LAK on r2SCAN geometries run on amorphous In-Zn oxide (In:Zn = 1:1), In atom (bonded to 5 O; 2.96 Å from the defect) at interstitial H (charge -1; as H on metal; nearest metals Zn at 1.7 Å, In at 1.8 Å, Zn at 2.7 Å, Zn at 2.8 Å and Zn at 2.8 Å) (remark: such values missed their lab check, which had only other elements; a learned potential made the glass; usually not the lowest form at this charge) finished: ¹¹⁵In C_Q = -216 MHz
HSE06 + transition-state theory with r2SCAN prefactors run on H2 as a molecular interstitial in an amorphous oxide with cation composition In:Zn = 1:3, mean over sites beside voids (remark: a learned potential made the glass; not checked against measurements) finished: log10 of the lowest-barrier hop rate per second, H2 → H on metal + hydroxyl, charge 0, 100 °C = 8.1, log10 of the lowest-barrier hop rate per second, H2 → H on metal + hydroxyl, charge 0, 250 °C = 9.3, log10 of the lowest-barrier hop rate per second, H2 → H on metal + hydroxyl, charge 0, 400 °C = 9.9
r2SCAN run on cubic diamond (C), interstitial bromine (Br_i) diffusion, path: the lowest for long-range travel, charge +1 (remark: this method missed its lab check) finished: lowest eigenvalue of the saddle-point elastic dipole tensor relative to the orientation-averaged ground state (positive for lattice expansion) = -31.6 eV, intermediate principal component of the activation elastic dipole, saddle point minus orientation-averaged ground state (positive if it expands the crystal) = -17.2 eV, highest principal value of the activation elastic dipole tensor (saddle point minus orientation-averaged ground state, positive for expansion) = 50.5 eV
HSE06 run on orthorhombic Y2B3C2 (space group Cmmm), geometry optimized at the r²SCAN level, axis convention a < c < b finished: (ρ₀λ)_a, constant mean free path = 16.4 ×10⁻¹⁶ Ω m², product of bulk resistivity and electron mean free path for current along b, with constant mean free path = 10.6 ×10⁻¹⁶ Ω m², ρ₀λ product along c (constant mean free path approximation) = 17.4 ×10⁻¹⁶ Ω m², resistivity times electron mean free path (same λ for all states, from the directional mean of the conductivity) = 14.1 ×10⁻¹⁶ Ω m²
PBE0-D3(BJ)//ωB97X-D3(BJ) run on gas-phase dissociative electron attachment e⁻ + Fe(CO)3(SMe2) → Fe(CO)3⁻ + Me2S (remark: not checked against measurements; a ground state's spin is unsure) finished: thermochemical onset at 0 K = -0.30 eV
optB88-vdW//rev-vdW-DF2 run on reaction Ti(N(CH3)2)2Cl* + Al(CH3)2Cl2* → Ti(N(CH3)2)2(CH3)Cl* + Al(CH3)Cl2* on Al-terminated γ-TiAl(110) (remark: the same calculation in rev-vdW-DF2 missed its lab check; the program warned about an electronic state; close to its periodic image, so may depend on the cell's size; only an estimate, as no saddle converged) finished: energy barrier measured from the isolated adsorbed reactants = 1.25 eV
r2SCAN run on a-InGaZnO (In:Ga:Zn = 1:3:2), H atom (neighbours Zn at 1.58 Å (which has 3 O), Ga at 1.98 Å (4 O); nearest O at 2.44 and 2.53 Å) at an O vacancy holding one H (charge -1; as H on metal; the missing O was bonded to 2 Ga and 1 Zn; nearest metals Zn at 1.9 Å, Ga at 2.0 Å, Ga at 2.7 Å, Ga at 3.2 Å and In at 3.4 Å) (remark: such values missed their lab check, which had only other elements; a learned potential made the glass; metals trap two of the electrons, and in HSE06 such forms are almost never as stable as charge +1) finished: NQCC C_Q for ²H = 0.062 MHz, quadrupolar asymmetry parameter η_Q = 0.29
CCSD(T)//PBE0-D3(BJ) run on the gas-phase reaction ZrCp2Me2 + NH3 → ZrCpMe2(NH2) + CpH (remark: not checked against measurements) finished: ΔH_rxn at 298 K = 114.4 kJ/mol